Simulation summary

Within ωB97X-D3(BJ), gaseous Mg(OEt)⁺ (singlet, cation of: ethoxomagnesium) is found to have an internuclear separation R(Mg–O) of 1.760 Å.
gaseous Mg(OH)2 was studied in PBE0-D3(BJ), where its Mg-O bond length (central atom to ligand) equals 1.774 Å, its intrinsic atomic orbital charge on the central Mg equals 1.75 e and its net atomic charge of the central magnesium atom by Bader partitioning equals 1.77 e.